Computed values

With r²SCAN+rVV10, we obtain for monoclinic (P21/c) ZrO2 with N on 3.12% of the anion sites and H on 3.12% of the anion sites (stress-free, Zr32O60N2H2 cell) an average effective coordination number of Zr of 6.7, a mean Zr bond length of 2.143 Å, an average effective coordination number of O of 3.4, a mean O bond length of 2.143 Å, an average effective coordination number of N of 3.9 and a mean N bond length of 2.139 Å.
With r²SCAN+rVV10, we obtain for m-phase ZrO2 with P21/c symmetry (clamped to the polar phase's (001) plane at +3% biaxial strain, in its own lowest orientation) an average effective coordination number of Zr of 6.6, a mean Zr bond length of 2.146 Å, an average effective coordination number of O of 3.4 and a mean O bond length of 2.149 Å.
Calculations on BaZrO3 perovskite ((001) film at +2% biaxial strain, space group Fmmm) with r²SCAN+rVV10 (remark: not checked against measurements) yield an effective CN of Zr atoms of 6, a max. Zr displacement from ideal site of 0.00 Å and a max. O displacement from ideal site of 0.12 Å.
Calculations on defective monoclinic ZrO2 (P21/c) containing non-charge-compensated O vacancies, 3.12% of O sites (clamped to the polar phase's (111) plane at 0% biaxial strain, in its own lowest orientation, Zr32O62 cell) with r²SCAN+rVV10 (remark: the monoclinic phase is strongly distorted) yield an average effective coordination number of Zr of 6.1, a mean Zr bond length of 2.133 Å, an average effective coordination number of O of 3.2 and a mean O bond length of 2.136 Å.
Calculations on tetragonal (P42/nmc) HfO2 doped with 25 at.% Zr (cation basis) (stress-free, one quasi-random Hf24Zr8O64 cell) with r²SCAN+rVV10 yield an average effective coordination number of Zr of 6.7, a mean Zr bond length of 2.153 Å, an average effective coordination number of Hf of 6.6, a mean Hf bond length of 2.141 Å, an average effective coordination number of O of 3.3 and a mean O bond length of 2.144 Å.
With r²SCAN+rVV10, we obtain for the Ruddlesden-Popper form of Sr2ZrO4 (stress-free, space group P42/ncm) (remark: not checked against measurements) an effective CN of Zr atoms of 6, a max. Zr displacement from ideal site of 0.00 Å and a max. O displacement from ideal site of 0.42 Å.
Calculations on anatase-phase TiO2 in which zirconium replaces 5 of the titanium atoms in 8 formula units (one quasi-random cell, stress-free, space group P2) with r²SCAN+rVV10 (remark: not checked against measurements) yield an effective CN of Zr atoms of 5.9, a max. Zr displacement from ideal site of 0.07 Å and a max. O displacement from ideal site of 0.17 Å.
Calculations on a (001) superlattice of rutile TiO2 and ZrO2 (2 and 1 cation planes in turn, stress-free, space group C2/c) with r²SCAN+rVV10 (remark: not checked against measurements; the rutile cell can't hold a distortion that may lower it; its symmetry isn't settled) yield an effective CN of Zr atoms of 6, a max. Zr displacement from ideal site of 0.05 Å and a max. O displacement from ideal site of 0.11 Å.